monoclinic gallium(III) selenide by HSE06 → theoretical band gap 2.14 eV; vs experiment: band gap = 1.96 eV (β, 300 K, indirect, electroabsorption)
Ag2BaSnSe4 (I222, #23) by HSE06 → theoretical band gap 0.87 eV; vs experiment: band gap = 1.42 eV (orthorhombic)
BaPbTi<sub>2</sub>O<sub>6</sub> (Amm2, no. 38) by r2SCAN → theoretical band gap 2.27 eV
LaSb2O4Cl (P4/mmm) by HSE06 → theoretical band gap 1.51 eV